Computed values

LDA run on Pb3ZnS3Te in Pm (remark: doubtful: it includes the strain energy of another functional's geometry) finished: E_f = -0.4 eV/atom
PBEsol+D3 run on Cu2SiS3 in Cmc21 finished: E_f = -0.6 eV/atom
r2SCAN+D3(BJ) run on ordered HgTe0.5Se0.5 in Pmn21 finished: E_f = -0.2 eV/atom
LDA run on Ca2MgNi2 intermetallic in Immm finished: E_f = -0.1 eV/atom